Computed values

## Zn3InGaO6 in R3m
DFT-r2SCAN results
lowest r2SCAN phonon frequency among zone-center optical and cell-doubling modes: 30 cm^-1